DFT results

[PBEsol] HfTiB₄ [Pmmm]: aggregate compressional wave velocity VP = 8.592 km s⁻¹, transverse elastic wave velocity in the polycrystal = 5.611 km s⁻¹, θD from the mean sound velocity = 877.1 K
[PBEsol] Hf₃Sc₅In [Imm2]: aggregate compressional wave velocity VP = 4.171 km s⁻¹, transverse elastic wave velocity in the polycrystal = 2.260 km s⁻¹, θD from the mean sound velocity = 267.3 K
[HSE06] Fr₃CsAt₄ [Im3̄m]: aggregate compressional wave velocity VP = 1.655 km s⁻¹, transverse elastic wave velocity in the polycrystal = 0.946 km s⁻¹, θD from the mean sound velocity = 82.28 K
[PBEsol] SrInGe [C2/m]: aggregate compressional wave velocity VP = 3.604 km s⁻¹, transverse elastic wave velocity in the polycrystal = 2.021 km s⁻¹, θD from the mean sound velocity = 225.7 K
[PBEsol] Y₃Zr₃SbAs₅ [Cm]: aggregate compressional wave velocity VP = 5.183 km s⁻¹, transverse elastic wave velocity in the polycrystal = 2.928 km s⁻¹, θD from the mean sound velocity = 344.8 K
[PBEsol] YSc3S8 [P1]: aggregate compressional wave velocity VP = 6.216 km s⁻¹, transverse elastic wave velocity in the polycrystal = 3.251 km s⁻¹, θD from the mean sound velocity = 400.5 K
[MACE-MPA-0 (machine-learned potential)] Zr3GeO8 [P-43m]: aggregate compressional wave velocity VP = 7.621 km s⁻¹, transverse elastic wave velocity in the polycrystal = 3.740 km s⁻¹, θD from the mean sound velocity = 558.1 K
[HSE06] Ti₃Ru₃IrRh₂Al₃ [Imm2]: aggregate compressional wave velocity VP = 6.922 km s⁻¹, transverse elastic wave velocity in the polycrystal = 4.067 km s⁻¹, θD from the mean sound velocity = 561.1 K